When the Σ19 (32-50)[0001] symmetric tilt grain boundary in hcp Hf is calculated with r2SCAN + Landauer transport (remark: this method missed its lab check; may depend on the cell's size), the specific resistance (resistance × area) is 1.58 fΩ m², the ⟨R⟩, average electron reflection probability is 44.9 % and the areal Landauer conductance is 0.2852 ×10¹⁵ S/m². When the Σ57 (871)[-111] symmetric tilt grain boundary in bcc W is calculated with PBEsol + Landauer transport (remark: the same calculation in r2SCAN missed its lab check), the specific resistance (resistance × area) is 0.932 fΩ m², the ⟨R⟩, average electron reflection probability is 45.4 % and the areal Landauer conductance is 0.4874 ×10¹⁵ S/m². When the Σ93 (825)[11-2] symmetric tilt grain boundary in fcc Cu is calculated with r2SCAN + Landauer transport (remark: this method missed its lab check), the specific resistance (resistance × area) is 0.126 fΩ m², the ⟨R⟩, average electron reflection probability is 12.7 % and the areal Landauer conductance is 1.004 ×10¹⁵ S/m². We ran r2SCAN + Landauer transport on the asymmetric 64° grain boundary (8 -9 1 12)/(3 2 -5 -18) in hcp Ru (remark: this method missed its lab check; a form of nearly equal energy has another resistance) and found that its specific resistance (resistance × area) is 0.692 fΩ m², its electron reflection coefficient R (mean), (8 -9 1 12) side incidence is 53.5 %, its electron reflection coefficient R (mean), (3 2 -5 -18) side incidence is 55.4 % and its areal Landauer conductance is 0.7867 ×10¹⁵ S/m². We ran PBEsol + spin-orbit coupling + Landauer transport on the bcc Mo(110)/fcc Ir(111) interface (the lowest in energy of 3 small samples, listed from the bottom up, matched at 14:15 surface cells, strained by up to 1.1%, each crystal's close-packed rows turned from the last one's by 11°, with about 50% of the atoms exchanged at random between the two interfacial planes) (remark: the same calculation in r2SCAN missed its lab check on sharp joins of pure metals; the mixing is imposed, and needn't be stable) and found that its specific resistance (resistance × area) is 1.15 fΩ m², its 1 − T̄ for electrons incident from the lower Mo (T̄ = mean transmission probability) is 54.4 %, its R̄ (incident from top Ir) is 70.0 % and its areal Landauer conductance is 0.5399 ×10¹⁵ S/m². When the asymmetric 50.1° grain boundary (2 -3 0)/(-2 8 -7) (Σ39) in CsCl-type RhAl is calculated with PBEsol + Landauer transport (remark: the same calculation in r2SCAN missed its lab check on pure metals' clean boundaries), the specific resistance (resistance × area) is 4.16 fΩ m², the electron reflection coefficient R (mean), (2 -3 0) side incidence is 64.6 %, the electron reflection coefficient R (mean), (-2 8 -7) side incidence is 63.8 % and the areal Landauer conductance is 0.1544 ×10¹⁵ S/m². We ran LAK + Landauer transport on substitutional Ni on the Al site at the 52.2° Σ75 (3 -4 0)/(2 -11 10) asymmetric grain boundary in CsCl-type NiAl (lowest arrangement found, 6.5 antisite atoms per nm²) (remark: the same calculation in r2SCAN missed its lab check on pure metals' clean boundaries; a lower structure may exist; may depend on the cell's size; may not be converged) and found that its specific resistance (resistance × area) is 0.943 fΩ m², its electron reflection coefficient R (mean), (3 -4 0) side incidence is 49.0 %, its electron reflection coefficient R (mean), (2 -11 10) side incidence is 49.5 % and its areal Landauer conductance is 0.5224 ×10¹⁵ S/m². When the (10-12)[1-210] symmetric tilt grain boundary in hcp Os is calculated with PBEsol + spin-orbit coupling + Landauer transport (remark: the same calculation in r2SCAN missed its lab check), the specific resistance (resistance × area) is 0.798 fΩ m², the ⟨R⟩, average electron reflection probability is 52.8 % and the areal Landauer conductance is 0.6614 ×10¹⁵ S/m².